formula, system, functional, remark, quadrupole coupling C_Q of ⁷¹Ga [MHz]
a-InGaZnO4 cooled at a rate of 270 × 10¹² K/s, "Ga atom (bonded to 4 O; 2.62 Å from the defect) at interstitial H (charge -1; as H on metal; nearest metals Ga at 1.7 Å, In at 2.3 Å, Ga at 2.5 Å, Ga at 2.6 Å and Zn at 3.1 Å)", HSE06 on r²SCAN geometries, "such values missed their lab check; a learned potential made the glass; usually not the lowest form at this charge; the sign means little, as η is near 1", -15.6